1. h-boron nitride (space group P6_3/mmc), O–O complex (O(N)–O(N)), at the measured lattice, charge -1, spin 1/2, about C1 symmetry, nucleus: N with 3 B at 1.40 to 1.45 Å, 2.39 Å from the atom with the most spin: PBEsol on HSE06 geometries isotropic ¹⁴N hyperfine coupling a 0.59 MHz, axial ¹⁴N hyperfine coupling b (A∥ = a + 2b) 1.20 MHz, net spin on the atom (in its Voronoi cell) 0.024 electrons
2. clean monoclinic HfO2(001) surface, F atom (bonded to 2 Hf of the surface) of reacted MoF6 (split into F4Mo (on Hf and O) and 2 × F (on Hf)), coverage 0.95 per nm²: r²SCAN on r²SCAN+rVV10 geometries (remark: the surface is metastable, as it has a lower form; other products may be lower) Bader charge of F (ground state) -0.74 e, Bader charge of F (with the core hole, counting its charge) 0.00 e, adsorbate's gain of Bader electrons with the core hole (which overstates the charge transfer) 0.22
3. an antiparallel bilayer of MgCl2 on SnS2 in AbC AcB stacking, sites lettered from the bottom, anions in capitals, strained to a common lattice: rev-vdW-DF2 (remark: not checked against measurements) interlayer spacing between the facing atomic planes 3.095 Å, electrostatic potential step (vacuum above minus below) 107.2 mV, interlayer shear mode of rigid layers 18.6 cm-1, interlayer breathing mode of rigid layers 37.8 cm-1
4. Ge(100)-2×1 surface saturated with H–Ge–Ge–OH dimers, all oriented the same way within a row, Zn atom (in C2H5Zn; bonded to C, and to 2 O of the surface) of reacted ZnEt2 (split into C2H6OZn (with OH from the slab, on O) and C2H5 (on Ge)), coverage 0.78 per nm²: r²SCAN on r²SCAN+rVV10 geometries (remark: other products may be lower) Bader charge of Zn (ground state) 0.99 e, Bader charge of Zn (with the core hole, counting its charge) 1.55 e, adsorbate's gain of Bader electrons with the core hole (which overstates the charge transfer) 0.25
5. the aqueous cleavage of the Si-O bond of Si(OSiH3)(OH)2-OSiH3 (a cluster model of SiO2) by H3PO4, 1 further explicit water, etchant at 1 mol/L, a second alternative to the lowest path found, associative path: ωB97M-V/C-PCM//B3LYP-D4 (remark: this method missed its lab check; a structure keeps a stray imaginary mode) Gibbs energy barrier at 25 °C (largest rise from the reactants or any minimum reached first) 88.2 kJ/mol
6. OH on Se's site in free-standing monolayer WSe2 (2H) under 2% biaxial compression: r²SCAN+rVV10 (remark: a lower bound, as the guest's own compounds aren't counted; not checked against measurements) formation energy when neutral (W-rich, with O from O2 gas and H from H2 gas) -1.40 eV, formation energy when neutral (Se-rich, with O from O2 gas and H from H2 gas) -0.61 eV
7. monoclinic ZrO2 (space group P21/c), interstitial Zr, net spin 0 μB at charge 0 and 1 μB at charge -1, in a metastable form at charge 0: DD-r²SCAN transition level above valence band (0/-1) 5.26 eV, transition level below conduction band (0/-1) 0.75 eV
8. reaction EtCpH* → (EtCp)* + H* on Al-terminated NiAl(100), EtCpH: 1-ethylcyclopentadiene: optB88-vdW//rev-vdW-DF2 (remark: the same calculation in rev-vdW-DF2 missed its lab check) activation barrier from the adsorbed reactant 1.01 eV, energy of the transition state relative to the gas-phase reactant -1.81 eV